[DFT (LDA)] PdZr2Sb3 [P-4m2], Zr-site Ti, x_Ti = 25%: mean density of states in a window of roughly ±0.4 eV centred on EF = 0.596 states/eV per atom
[vdW-DF2] Hf3Ti3C2N4 [P4mm]: mean density of states in a window of roughly ±0.4 eV centred on EF = 0.318 states/eV per atom
[DFT (r2SCAN)] In2Te [Cmcm]: mean density of states in a window of roughly ±0.4 eV centred on EF = 0.326 states/eV per atom
[optPBE-vdW] CsCl-type GaCo, Co-site Na, 1 of 16 replaced: mean density of states in a window of roughly ±0.4 eV centred on EF = 0.542 states/eV per atom, spin polarisation near the Fermi level = 10.88 %, net spin magnetization integrated over the cell = 3.947 μ_B, maximum atom-resolved spin moment = 0.371 μ_B